Crystal & System & Theory & Remark & Result \\
\hline
elementary step CH3CHCH2* + * → CH2CHCH2* + H* on Ir(111) & - & optB88-vdW//rev-vdW-DF2 & the same calculation in rev-vdW-DF2 missed its lab check & reaction barrier measured from the adsorbed reactant 0.66 eV; transition-state energy relative to the gas-phase reactant -0.68 eV \\
gaseous AuI2 & name: gold diiodide & binary-encounter-Bethe (BEB) theory on Hartree-Fock orbitals with an ωB97M-V threshold & not checked against measurements; Hartree-Fock's electronic state may differ from DFT's & peak electron-impact TICS 15.0 Å²; electron ionization (EI) cross-section peak energy 62 eV \\